Computed values

[DD-PBE0 on HSE06 geometries] β-Ga2O3 (C2/m), Be on Ga's site next to Be on Ga's site, charge -1, spin 1/2, on the Ga site with 4 O at a mean 1.84 Å and the Ga site with 4 O at a mean 1.84 Å, about Cs symmetry, nucleus: Ga with 6 O at 1.92 to 2.12 Å, 2.12 Å from the atom with the most spin (remark: the sign means little, as η is near 1): ⁶⁹Ga nuclear quadrupole coupling eQV_zz/h = 17.5 MHz